Computed values

According to HSE, rhombohedral I2KTl(11-20) surface [No. 166] (film thickness 12.3 Å) has a γ_surf of 0.15 J/m2.
According to LDA, InGeTe3 [P-31m] (remark: doubtful: the gap is so narrow that the bands may be inverted) has a CBM effective mass of 0.07 m_0.
According to optPBE-vdW, a (100) film of BaPdInSn2 (about 10 Å thick (on the ordered crystal's own axes)) has an E_vac − EF of 3.77 eV.
At the r²SCAN level, a neutral Ge interstitial in Sn2Si5C6Ge [P1] (28-atom cell) shows a DOS within ~0.4 eV of EF of 0.123 states/eV per atom.